First-principles data

r2SCAN run on rubidium iodate [R3c] finished: mass per unit volume = 4.618 g cm⁻³, mean nearest-neighbour (NN) spacing = 2.072 angstrom, a = 6.404 angstrom, mean distance between the rubidium site and the 6 closest atoms = 3.158 angstrom; vs experiment: RbIO3 (R3m): density 4.471 g/cm³ (305 K)